According to PBEsol+D3(BJ), ordered Si0.5Ge2.5N4 (Pm) ([010]–[001] shear strain: +2.25%) has a mean electron mass of 0.27 electron masses.
At the PBE level, Pb5C3Ge2 (P3m1) shows a density of 8.419 g/cm³, a mean distance to the nearest neighbour of 2.491 Å, a lattice constant a of 3.762 Å, a lattice constant c of 19.59 Å and a mean distance from the Pb site to its first shell of neighbours of 2.851 Å.
At the MACE-MPA-0 (machine-learned potential) level, lithium copper bismuth sulfide (LiCuBi2S6) (R3) (+2.4% isotropic strain within the (0001) plane) shows an energy relative to the unstrained cell of 5.310 meV/atom and a mean in-plane stress, positive in tension of 1.573 GPa.
According to PET-MAD-S 1.6 (machine-learned potential), niobium titanium oxide (NbTi3O8) (C2/m) (-2.4% isotropic strain within the (001) plane) has an energy relative to the unstrained cell of 10.26 meV/atom and a mean in-plane stress, positive in tension of -6.548 GPa.